According to B3LYP-D4/C-PCM with no outer waters, [Mg(C<sub>2</sub>H<sub>4</sub>NO<sub>2</sub>)(OH)(H<sub>2</sub>O)<sub>3</sub>] dissolved in water (octahedral, singlet, ligand bound by 1 amine N and 1 carboxyl O; ligand, in any protonation state: glycinate) has a bond distance between the magnesium centre and the carboxyl O donor atom of 2.051 Å, a Mg–N(amine) distance of 2.199 Å, a Mg–O(hydroxo) bond length of 1.987 Å, a shortest Mg–O(aqua) bond length of 2.122 Å and a longest Mg–OH2 bond length of 2.223 Å.